Calculated properties

Calculations on polar orthorhombic (Pca21) ZrO2 with Sn on 6.25% of the cation sites ((001) film at +2% biaxial strain, one quasi-random Zr30Sn2O64 cell) with r²SCAN+rVV10 yield an effective coordination number of Sn of 5.9, an average bond length of Sn of 2.091 angstrom, an effective coordination number of Zr of 6.5, an average bond length of Zr of 2.152 angstrom, an effective coordination number of O of 3.3 and an average bond length of O of 2.149 angstrom.